[a learned potential, which relaxed it where DFT didn't] PdCa2 [I4/mmm]: MLIP-optimized volume = 27.88 Å³ per atom, formation energy of the structure optimised solely with a machine-learnt potential = -0.449 eV atom⁻¹, E_hull (ML potential only, no DFT relaxation) = 67 meV atom⁻¹
[a learned potential, which relaxed it where DFT didn't] WCuO3 [R-3c]: MLIP-optimized volume = 10.59 Å³ per atom, formation energy of the structure optimised solely with a machine-learnt potential = -1.583 eV atom⁻¹, E_hull (ML potential only, no DFT relaxation) = 188 meV atom⁻¹
[a learned potential, which relaxed it where DFT didn't] NiCrTa2H4 [P4/mmm]: MLIP-optimized volume = 8.70 Å³ per atom, formation energy of the structure optimised solely with a machine-learnt potential = -0.050 eV atom⁻¹, E_hull (ML potential only, no DFT relaxation) = 92 meV atom⁻¹
[a learned potential, which relaxed it where DFT didn't] CuI [C2/m]: MLIP-optimized volume = 26.69 Å³ per atom, formation energy of the structure optimised solely with a machine-learnt potential = -0.285 eV atom⁻¹, E_hull (ML potential only, no DFT relaxation) = 34 meV atom⁻¹
[the learned potential PET-MAD, at its own relaxed structure and not DFT's] GaNaAs [P-6m2]: MLIP-optimized volume = 21.91 Å³ per atom, formation energy of the structure optimised solely with a machine-learnt potential = -0.425 eV atom⁻¹, E_hull (ML potential only, no DFT relaxation) = 61 meV atom⁻¹
[a learned potential, which relaxed it where DFT didn't] Bi2Nb2N [P-3m1]: MLIP-optimized volume = 20.05 Å³ per atom, formation energy of the structure optimised solely with a machine-learnt potential = -0.449 eV atom⁻¹, E_hull (ML potential only, no DFT relaxation) = 165 meV atom⁻¹
[a learned potential, which relaxed it where DFT didn't] ZrC2N2S3 [C2/m]: MLIP-optimized volume = 21.35 Å³ per atom, formation energy of the structure optimised solely with a machine-learnt potential = -0.309 eV atom⁻¹, E_hull (ML potential only, no DFT relaxation) = 414 meV atom⁻¹
[a learned potential, which relaxed it where DFT didn't] GaRu2Y2 [P4/mbm]: MLIP-optimized volume = 19.54 Å³ per atom, formation energy of the structure optimised solely with a machine-learnt potential = -0.434 eV atom⁻¹, E_hull (ML potential only, no DFT relaxation) = 58 meV atom⁻¹
[a learned potential, which relaxed it where DFT didn't] YI [P63/mmc]: MLIP-optimized volume = 28.08 Å³ per atom, formation energy of the structure optimised solely with a machine-learnt potential = -0.925 eV atom⁻¹, E_hull (ML potential only, no DFT relaxation) = 175 meV atom⁻¹
[a learned potential, which relaxed it where DFT didn't] MgNiSb [Pnma]: MLIP-optimized volume = 18.18 Å³ per atom, formation energy of the structure optimised solely with a machine-learnt potential = -0.428 eV atom⁻¹, E_hull (ML potential only, no DFT relaxation) = 33 meV atom⁻¹
[a learned potential, which relaxed it where DFT didn't] Zr2O2SeS [P4mm]: MLIP-optimized volume = 14.04 Å³ per atom, formation energy of the structure optimised solely with a machine-learnt potential = -2.738 eV atom⁻¹, E_hull (ML potential only, no DFT relaxation) = 10 meV atom⁻¹
[a learned potential, which relaxed it where DFT didn't] Sc2CCl [P63/mmc]: MLIP-optimized volume = 15.42 Å³ per atom, formation energy of the structure optimised solely with a machine-learnt potential = -1.357 eV atom⁻¹, E_hull (ML potential only, no DFT relaxation) = 9 meV atom⁻¹
[a learned potential, which relaxed it where DFT didn't] Pb2Y [I4/mmm]: MLIP-optimized volume = 27.52 Å³ per atom, formation energy of the structure optimised solely with a machine-learnt potential = -0.319 eV atom⁻¹, E_hull (ML potential only, no DFT relaxation) = 189 meV atom⁻¹
[a learned potential, which relaxed it where DFT didn't] Ca2BaSi [I4/mcm]: MLIP-optimized volume = 33.85 Å³ per atom, formation energy of the structure optimised solely with a machine-learnt potential = -0.184 eV atom⁻¹, E_hull (ML potential only, no DFT relaxation) = 180 meV atom⁻¹
[a learned potential, which relaxed it where DFT didn't] NiTi3B4 [P-6m2]: MLIP-optimized volume = 9.98 Å³ per atom, formation energy of the structure optimised solely with a machine-learnt potential = -0.757 eV atom⁻¹, E_hull (ML potential only, no DFT relaxation) = 118 meV atom⁻¹
[the learned potential PET-MAD, at its own relaxed structure and not DFT's] CsLiO [I4/mmm]: MLIP-optimized volume = 23.68 Å³ per atom, formation energy of the structure optimised solely with a machine-learnt potential = -1.447 eV atom⁻¹, E_hull (ML potential only, no DFT relaxation) = 107 meV atom⁻¹